Computed values

triclinic C13H18N4O3S (P-1)
functional: r2SCAN+rVV10
C 2p electron count per atom (filled states): 2.6
occupied C 2p band center relative to the valence band maximum: -5.74 eV
H 1s electron count per atom (filled states): 0.6
occupied H 1s band center relative to the valence band maximum: -6.32 eV
O 2p electron count per atom (filled states): 4.5
occupied O 2p band center relative to the valence band maximum: -4.56 eV